First-principles data

## InGaZnO4 (amorphous, quench rate = 3 K/ps), O atom (neighbours Zn at 2.00 Å (which has 4 O), Zn at 2.01 Å (5 O), Zn at 2.07 Å (4 O), In at 2.18 Å (5 O); 2.35 Å from the defect) at interstitial H (charge 0; as H on metal; nearest metals Zn at 1.7 Å, Zn at 1.7 Å, Ga at 2.8 Å, In at 3.1 Å and In at 3.2 Å)
DFT-r2SCAN results
remark: a learned potential made the glass; the structure isn't a minimum in HSE06; this form is never the stable one in HSE06
integrated s spin density within the atom's PAW sphere: 0.006 electrons
n_p↑ − n_p↓ within the atomic PAW sphere: 0.154 electrons